Simulation summary

compound, system, functional, remark, "EB(Mo 3d5/2) (EF = 0, calibrated to one experimental line) [eV]", Mo 3d5/2 binding energy shift relative to the substrate peak [eV], initial-state term of ΔEB(Mo 3d5/2) relative to the substrate line [eV], "Mo 3d5/2 XPS shift due to final-state effects, measured from the substrate's own peak [eV]"
bare Mo(110), "surface Mo atom (bonded to 10 Mo, and to In of the adsorbate; level with the adsorbate-free surface's top heavy atom; one of 3 alike) beside reacted InCl3 (split into In (on Mo) and 3 × Cl (on Mo)), coverage 0.89 per nm²", r2SCAN ΔSCF on r2SCAN+rVV10 geometries, "its lab check passed, but had no case like this; other products may be lower", 227.57, -0.32, -0.25, -0.07